First-principles data

compound & case & method & remark & result \\
\hline
Hf$_{0.5}$Zr$_{0.5}$O$_2$:Dy (Pca2₁, 12.5% cation-site substitution, 3.12% of O sites vacant for charge balance) & fully relaxed, single Hf$_{14}$Zr$_{14}$Dy$_4$O$_{62}$ SQS & r²SCAN+rVV10 & not checked against measurements & mean optical permittivity 4.75 \\
gaseous LaO & name: lanthanum monoxide & ωB97M-V//ωB97X-D3(BJ) & not checked against measurements; the ion may have a lower form & adiabatic electron affinity 0.97 eV; anion vertical detachment energy 1.07 eV \\